Computed values

compound  case  functional  remark  result
otherwise H-covered Si(001)-2×1  band of the Ge-Si stretch of SiH2 bonded to C and Ge (one mode per cell) at the reacting site after the step SiH3CH3(g) → SiH2CH3* + H* (at the two atoms of one dimer (bare Ge and bare Ge)), 2.4 nm² cell  DFT (PBEsol)  the product may have lower forms  harmonic vibrational frequency 333 cm^-1
alpha-cristobalite SiO₂ (101) surface carrying 4.9 × 10¹⁴ single silanols/cm²  band of the O-H stretch of OH bonded to Si (2 modes per cell) at the reacting site before the step O-H* + Si(nPr)Cl3 → O-SiCl3* + C3H8, computational cell 1.6 nm² in area  rev-vdW-DF2  such values missed their lab check in r2SCAN+rVV10  intensity-weighted centroid of the harmonic frequencies 3622 cm^-1